Relaxed structures from a DFT study of the etch step *RuOCl + *Cl → RuOCl2(g) (the Ru is an adatom, and takes Cl from the terrace) on Ru(10-10) with 6.5 Cl per nm² on its terrace

They can include metastable forms and reference structures, such as a clean host or a free molecule. Learned potentials proposed many of the starting structures, and made any amorphous part.

A slab (Cl7ORu65), relaxed in r2SCAN+rVV10 with the first 32 atoms held:
73
Lattice="10.788 0 0 -5.394 8.5036 0 0 0 22.5" pbc="T T F"
Ru 0 1.063 6
Ru 2.697 1.063 6
Ru 5.394 1.063 6
Ru 8.091 1.063 6
Ru -2.697 5.315 6
Ru 0 5.315 6
Ru 2.697 5.315 6
Ru 5.394 5.315 6
Ru -1.349 3.189 6.779
Ru 1.349 3.189 6.779
Ru 4.046 3.189 6.779
Ru 6.743 3.189 6.779
Ru -4.045 7.441 6.779
Ru -1.348 7.441 6.779
Ru 1.349 7.441 6.779
Ru 4.046 7.441 6.779
Ru 1.349 1.063 8.336
Ru 4.045 1.063 8.336
Ru 6.743 1.063 8.336
Ru 9.44 1.063 8.336
Ru -1.349 5.315 8.336
Ru 1.349 5.315 8.336
Ru 4.046 5.315 8.336
Ru 6.743 5.315 8.336
Ru 0 3.189 9.114
Ru 2.697 3.189 9.114
Ru 5.394 3.189 9.114
Ru 8.091 3.189 9.114
Ru -2.697 7.441 9.114
Ru 0 7.441 9.114
Ru 2.697 7.441 9.114
Ru 5.394 7.441 9.114
Ru 0 1.063 10.708
Ru 2.698 1.057 10.714
Ru 5.388 1.064 10.721
Ru 8.091 1.068 10.714
Ru -2.701 5.313 10.718
Ru -0.027 5.316 10.677
Ru 2.693 5.321 10.676
Ru 5.415 5.31 10.685
Ru -1.347 3.178 11.473
Ru 1.348 3.197 11.464
Ru 4.058 3.197 11.481
Ru 6.734 3.202 11.481
Ru -1.35 7.432 11.461
Ru 1.335 7.444 11.465
Ru 4.055 7.425 11.45
Ru -4.048 7.45 11.474
Ru 1.368 5.325 12.944
Ru 4.055 1.048 13.008
Ru 9.446 1.04 12.994
Ru 1.345 1.072 12.998
Ru 6.725 1.088 13.001
Ru -1.325 5.299 12.992
Ru 4.021 5.296 12.997
Ru 6.722 5.332 13
Ru 2.684 3.222 13.706
Ru -2.678 7.431 13.748
Ru 0.016 3.204 13.757
Ru 5.367 3.222 13.809
Ru 8.098 3.193 13.754
Ru 0.016 7.386 13.809
Ru 2.689 7.431 13.755
Ru 5.373 7.415 13.761
Ru 2.58 5.367 15.173
O 1.372 6.88 15.248
Cl 6.785 1.916 15.342
Cl 4.025 0.142 15.394
Cl 9.5 0.186 15.392
Cl 1.34 1.957 15.375
Cl -1.325 4.399 15.4
Cl 6.755 6.228 15.379
Cl 4.239 3.934 15.953

A slab (Cl7ORu65, net moment 0.6 μB), relaxed in r2SCAN+rVV10 with the first 32 atoms held:
73
Lattice="10.788 0 0 -5.394 8.5036 0 0 0 22.5" pbc="T T F"
Ru 0 1.063 6
Ru 2.697 1.063 6
Ru 5.394 1.063 6
Ru 8.091 1.063 6
Ru -2.697 5.315 6
Ru 0 5.315 6
Ru 2.697 5.315 6
Ru 5.394 5.315 6
Ru -1.349 3.189 6.779
Ru 1.349 3.189 6.779
Ru 4.046 3.189 6.779
Ru 6.743 3.189 6.779
Ru -4.045 7.441 6.779
Ru -1.348 7.441 6.779
Ru 1.349 7.441 6.779
Ru 4.046 7.441 6.779
Ru 1.349 1.063 8.336
Ru 4.045 1.063 8.336
Ru 6.743 1.063 8.336
Ru 9.44 1.063 8.336
Ru -1.349 5.315 8.336
Ru 1.349 5.315 8.336
Ru 4.046 5.315 8.336
Ru 6.743 5.315 8.336
Ru 0 3.189 9.114
Ru 2.697 3.189 9.114
Ru 5.394 3.189 9.114
Ru 8.091 3.189 9.114
Ru -2.697 7.441 9.114
Ru 0 7.441 9.114
Ru 2.697 7.441 9.114
Ru 5.394 7.441 9.114
Ru 0 1.063 10.706
Ru 2.699 1.057 10.713
Ru 5.388 1.064 10.719
Ru 8.091 1.068 10.713
Ru -2.701 5.314 10.716
Ru -0.027 5.316 10.676
Ru 2.693 5.322 10.675
Ru 5.415 5.31 10.683
Ru -1.348 3.178 11.473
Ru 1.348 3.197 11.464
Ru 4.058 3.197 11.482
Ru 6.734 3.203 11.48
Ru -1.35 7.433 11.46
Ru 1.334 7.444 11.465
Ru 4.055 7.426 11.45
Ru -4.048 7.45 11.474
Ru 1.368 5.325 12.943
Ru 4.055 1.048 13.006
Ru 9.446 1.041 12.992
Ru 1.344 1.072 12.997
Ru 6.725 1.088 13
Ru -1.325 5.3 12.989
Ru 4.02 5.296 12.995
Ru 6.721 5.332 12.998
Ru 2.684 3.221 13.705
Ru -2.678 7.43 13.747
Ru 0.015 3.204 13.756
Ru 5.367 3.221 13.809
Ru 8.098 3.194 13.753
Ru 0.014 7.384 13.809
Ru 2.69 7.431 13.753
Ru 5.372 7.415 13.759
Ru 2.581 5.368 15.172
O 1.371 6.879 15.246
Cl 6.786 1.913 15.341
Cl 4.023 0.144 15.392
Cl 9.499 0.183 15.391
Cl 1.34 1.958 15.375
Cl -1.327 4.395 15.403
Cl 6.755 6.23 15.38
Cl 4.242 3.936 15.951

A slab (Cl7ORu65, net moment 0.6 μB), relaxed in r2SCAN+rVV10 with the first 32 atoms held:
73
Lattice="10.788 0 0 -5.394 8.5036 0 0 0 25" pbc="T T F"
Ru 0 1.063 6
Ru 2.697 1.063 6
Ru 5.394 1.063 6
Ru 8.091 1.063 6
Ru -2.697 5.315 6
Ru 0 5.315 6
Ru 2.697 5.315 6
Ru 5.394 5.315 6
Ru -1.349 3.189 6.779
Ru 1.349 3.189 6.779
Ru 4.046 3.189 6.779
Ru 6.743 3.189 6.779
Ru -4.045 7.441 6.779
Ru -1.348 7.441 6.779
Ru 1.349 7.441 6.779
Ru 4.046 7.441 6.779
Ru 1.349 1.063 8.336
Ru 4.045 1.063 8.336
Ru 6.743 1.063 8.336
Ru 9.44 1.063 8.336
Ru -1.349 5.315 8.336
Ru 1.349 5.315 8.336
Ru 4.046 5.315 8.336
Ru 6.743 5.315 8.336
Ru 0 3.189 9.114
Ru 2.697 3.189 9.114
Ru 5.394 3.189 9.114
Ru 8.091 3.189 9.114
Ru -2.697 7.441 9.114
Ru 0 7.441 9.114
Ru 2.697 7.441 9.114
Ru 5.394 7.441 9.114
Ru 0 1.063 10.706
Ru 2.699 1.057 10.713
Ru 5.388 1.064 10.719
Ru 8.091 1.068 10.713
Ru -2.701 5.314 10.716
Ru -0.027 5.316 10.676
Ru 2.693 5.322 10.675
Ru 5.415 5.31 10.683
Ru -1.348 3.178 11.472
Ru 1.348 3.197 11.464
Ru 4.058 3.197 11.482
Ru 6.734 3.203 11.48
Ru -1.35 7.433 11.459
Ru 1.334 7.444 11.465
Ru 4.055 7.426 11.45
Ru -4.048 7.45 11.474
Ru 1.368 5.325 12.943
Ru 4.055 1.048 13.006
Ru 9.446 1.041 12.992
Ru 1.344 1.072 12.997
Ru 6.725 1.088 13
Ru -1.325 5.3 12.989
Ru 4.02 5.296 12.995
Ru 6.721 5.332 12.998
Ru 2.684 3.221 13.705
Ru -2.678 7.43 13.747
Ru 0.015 3.204 13.756
Ru 5.367 3.221 13.809
Ru 8.098 3.194 13.753
Ru 0.014 7.384 13.809
Ru 2.69 7.431 13.753
Ru 5.372 7.415 13.759
Ru 2.581 5.368 15.172
O 1.371 6.879 15.246
Cl 6.786 1.913 15.341
Cl 4.023 0.144 15.391
Cl 9.5 0.183 15.391
Cl 1.34 1.958 15.375
Cl -1.327 4.394 15.404
Cl 6.755 6.23 15.38
Cl 4.243 3.937 15.951

A slab (Cl7ORu65, net moment 0.6 μB), relaxed in r2SCAN+rVV10 with the first 32 atoms held:
73
Lattice="10.788 0 0 -5.394 8.5036 0 0 0 25" pbc="T T F"
Ru 0 1.063 6
Ru 2.697 1.063 6
Ru 5.394 1.063 6
Ru 8.091 1.063 6
Ru -2.697 5.315 6
Ru 0 5.315 6
Ru 2.697 5.315 6
Ru 5.394 5.315 6
Ru -1.349 3.189 6.779
Ru 1.349 3.189 6.779
Ru 4.046 3.189 6.779
Ru 6.743 3.189 6.779
Ru -4.045 7.441 6.779
Ru -1.348 7.441 6.779
Ru 1.349 7.441 6.779
Ru 4.046 7.441 6.779
Ru 1.349 1.063 8.336
Ru 4.045 1.063 8.336
Ru 6.743 1.063 8.336
Ru 9.44 1.063 8.336
Ru -1.349 5.315 8.336
Ru 1.349 5.315 8.336
Ru 4.046 5.315 8.336
Ru 6.743 5.315 8.336
Ru 0 3.189 9.114
Ru 2.697 3.189 9.114
Ru 5.394 3.189 9.114
Ru 8.091 3.189 9.114
Ru -2.697 7.441 9.114
Ru 0 7.441 9.114
Ru 2.697 7.441 9.114
Ru 5.394 7.441 9.114
Ru -0.001 1.063 10.706
Ru 2.697 1.058 10.713
Ru 5.4 1.062 10.719
Ru 8.09 1.069 10.712
Ru -2.693 5.316 10.716
Ru -0.021 5.319 10.684
Ru 2.701 5.308 10.675
Ru 5.421 5.313 10.675
Ru 1.339 3.203 11.45
Ru -1.346 3.179 11.474
Ru 4.06 3.186 11.464
Ru 6.744 3.197 11.46
Ru -1.34 7.427 11.48
Ru 1.336 7.432 11.482
Ru 4.046 7.432 11.464
Ru -4.046 7.452 11.473
Ru 4.026 5.305 12.943
Ru 4.063 1.038 12.999
Ru 1.342 1.086 12.993
Ru 6.733 1.079 13.007
Ru 9.444 1.054 12.996
Ru -1.328 5.298 12.998
Ru 1.373 5.334 12.995
Ru 6.719 5.33 12.99
Ru 8.073 3.2 13.747
Ru 2.709 7.408 13.705
Ru 0.021 3.215 13.758
Ru 2.705 3.199 13.753
Ru 5.378 3.244 13.808
Ru -2.703 7.436 13.753
Ru 0.026 7.407 13.807
Ru 5.378 7.424 13.756
O 4.023 3.75 15.247
Ru 2.813 5.262 15.172
Cl 4.002 0.211 15.342
Cl 9.448 0.167 15.375
Cl 1.289 1.94 15.389
Cl 6.764 1.979 15.389
Cl -1.361 4.398 15.382
Cl 6.721 6.231 15.401
Cl 1.151 6.691 15.951

A slab (Cl7ORu65, net moment 0.2 μB), relaxed in r2SCAN+rVV10 with the first 32 atoms held:
73
Lattice="10.788 0 0 -5.394 8.5036 0 0 0 25" pbc="T T F"
Ru 0 1.063 6
Ru 2.697 1.063 6
Ru 5.394 1.063 6
Ru 8.091 1.063 6
Ru -2.697 5.315 6
Ru 0 5.315 6
Ru 2.697 5.315 6
Ru 5.394 5.315 6
Ru -1.349 3.189 6.779
Ru 1.349 3.189 6.779
Ru 4.046 3.189 6.779
Ru 6.743 3.189 6.779
Ru -4.045 7.441 6.779
Ru -1.348 7.441 6.779
Ru 1.349 7.441 6.779
Ru 4.046 7.441 6.779
Ru 1.349 1.063 8.336
Ru 4.045 1.063 8.336
Ru 6.743 1.063 8.336
Ru 9.44 1.063 8.336
Ru -1.349 5.315 8.336
Ru 1.349 5.315 8.336
Ru 4.046 5.315 8.336
Ru 6.743 5.315 8.336
Ru 0 3.189 9.114
Ru 2.697 3.189 9.114
Ru 5.394 3.189 9.114
Ru 8.091 3.189 9.114
Ru -2.697 7.441 9.114
Ru 0 7.441 9.114
Ru 2.697 7.441 9.114
Ru 5.394 7.441 9.114
Ru -0.006 1.066 10.696
Ru 2.698 1.065 10.716
Ru 5.396 1.066 10.723
Ru 8.087 1.066 10.699
Ru -2.695 5.317 10.719
Ru -0.019 5.322 10.679
Ru 2.694 5.307 10.687
Ru 5.427 5.306 10.673
Ru 4.053 7.42 11.446
Ru -1.347 3.18 11.474
Ru 1.338 3.198 11.454
Ru 4.055 3.188 11.475
Ru 6.747 3.192 11.464
Ru -1.344 7.424 11.477
Ru 1.336 7.433 11.48
Ru -4.05 7.455 11.474
Ru 4.056 1.042 12.998
Ru 9.437 1.018 12.958
Ru 1.332 1.094 13.007
Ru 6.758 1.082 13.014
Ru -1.327 5.291 13
Ru 1.373 5.311 13.011
Ru 4.029 5.312 12.956
Ru 6.718 5.318 12.996
Ru -2.725 7.44 13.743
Ru 2.726 7.419 13.719
Ru 5.355 7.481 13.714
Ru 0.018 3.209 13.762
Ru 2.674 3.24 13.814
Ru 5.404 3.239 13.811
Ru 8.074 3.197 13.756
Ru 0.044 7.423 13.782
O 4.04 3.652 15.215
Ru 2.976 5.332 15.247
Cl 3.991 0.212 15.325
Cl 1.203 1.864 15.367
Cl 6.81 1.976 15.401
Cl -1.335 4.458 15.359
Cl 6.675 6.325 15.39
Cl 1.478 7.098 15.776
Cl 3.75 5.579 17.382

A slab (Cl7ORu65, net moment 0.1 μB), relaxed in r2SCAN+rVV10 with the first 32 atoms held:
73
Lattice="10.788 0 0 -5.394 8.5036 0 0 0 25" pbc="T T F"
Ru 0 1.063 6
Ru 2.697 1.063 6
Ru 5.394 1.063 6
Ru 8.091 1.063 6
Ru -2.697 5.315 6
Ru 0 5.315 6
Ru 2.697 5.315 6
Ru 5.394 5.315 6
Ru -1.349 3.189 6.779
Ru 1.349 3.189 6.779
Ru 4.046 3.189 6.779
Ru 6.743 3.189 6.779
Ru -4.045 7.441 6.779
Ru -1.348 7.441 6.779
Ru 1.349 7.441 6.779
Ru 4.046 7.441 6.779
Ru 1.349 1.063 8.336
Ru 4.045 1.063 8.336
Ru 6.743 1.063 8.336
Ru 9.44 1.063 8.336
Ru -1.349 5.315 8.336
Ru 1.349 5.315 8.336
Ru 4.046 5.315 8.336
Ru 6.743 5.315 8.336
Ru 0 3.189 9.114
Ru 2.697 3.189 9.114
Ru 5.394 3.189 9.114
Ru 8.091 3.189 9.114
Ru -2.697 7.441 9.114
Ru 0 7.441 9.114
Ru 2.697 7.441 9.114
Ru 5.394 7.441 9.114
Ru 0.003 1.069 10.697
Ru 2.706 1.065 10.72
Ru 5.394 1.058 10.718
Ru 8.091 1.065 10.697
Ru -2.703 5.323 10.711
Ru -0.017 5.314 10.686
Ru 2.704 5.308 10.678
Ru 5.416 5.306 10.679
Ru 4.048 7.421 11.447
Ru -1.35 3.19 11.459
Ru 1.352 3.22 11.5
Ru 4.058 3.186 11.499
Ru 6.735 3.185 11.46
Ru -1.338 7.431 11.476
Ru 1.35 7.439 11.478
Ru -4.044 7.462 11.483
Ru 9.469 1.048 12.944
Ru 4.054 1.035 13.018
Ru 1.332 1.081 13.014
Ru 6.737 1.084 12.993
Ru -1.377 5.286 12.994
Ru 4.019 5.298 12.972
Ru 6.703 5.306 12.953
Ru 1.342 5.358 13.05
Ru 2.688 3.193 13.733
Ru 8.093 3.172 13.743
Ru 2.746 7.491 13.716
Ru 5.398 7.451 13.701
Ru -0.052 3.157 13.772
Ru 5.376 3.262 13.838
Ru -2.75 7.422 13.766
Ru 0.068 7.408 13.776
O 0.856 5.883 14.934
Ru 2.738 5.394 15.18
Cl 4.085 0.17 15.341
Cl 6.789 1.89 15.318
Cl 1.336 2.031 15.422
Cl -1.471 4.399 15.378
Cl -4.117 6.813 15.643
Cl 4.61 4.226 15.971
Cl 3.135 7.651 16.092
